formula	space group	case	method	result
Ga₅ZnTa₂ (110)	P4̄m2, No. 115	-	r2SCAN	work function φ 4.27 eV
Be8Cd7PbSn16P32	P-4	(121) surface	r2SCAN	γ_surf 0.76 J m-2
Ga₃Ni₂Pr	Cmcm, No. 63	-	r2SCAN	ρ 7.88 g/cc; energy above the convex hull of competing phases -15 meV atom⁻¹; DOS(E_F) 0.48 per eV per atom
Pd₅Li₂Si	Pbam, No. 55	-	r2SCAN	magnetic moment 0.00 μ_B/atom